Calculated properties

r²SCAN gives a (001)-oriented surface of monoclinic Ba11Cd8Bi14 [#12] a surface energy of 0.46 J/m2. r2SCAN+rVV10 gives rhombohedral HgGe2Sb2 [#166] a volume of 25.0 Å³/atom. r²SCAN gives a (1-10)-oriented surface of triclinic K5Li3Ti8O8(AsO4)8 [#1] (remark: may be polar) a surface energy of 1.00 J/m2. strained cells' levels (r2SCAN, without spin-orbit coupling) gives orthorhombic CuIn3P2S2 [#42] (temperature: 600, bands: hse06, carriers: electrons, doping: 19) an electrons' deformation potential of 4.5 eV.